Simulation summary

compound  theory  result
Hf-terminated orthorhombic perovskite-type SrHfO3(101)–Ir(001) interface  r2SCAN+rVV10 with HSE06 band edges  n-SBH 3.13 eV
Fm-3m Na2Se(110) on P-3m1 Sm2O2Se(01-11)  r2SCAN+rVV10  ideal work of separation 0.521 J m⁻²; shortest interfacial contact distance 2.31 Å; interface dipole Δ -0.396 eV